ωB97M-V/SMD//B3LYP-D4 predicts that the aqueous reaction in which water splits the Si-O bond of the Hf-silicate cluster SiF₃-OHf(OH)₃ (3 additional explicit water molecules, pure water, associative mechanism) (remark: this method missed its lab check; the metal has fewer neighbors than in many solids, so may react far more easily than its film; the metal may hold too few waters; forms with a further bridge, which can be much lower, were left out) has a ΔG‡(25 °C, largest rise from reactants or any earlier minimum) of 45.1 kJ mol⁻¹ and a decadic logarithm of the Eyring–Polanyi rate per bond in s⁻¹ at 25 °C in neat water of 4.9.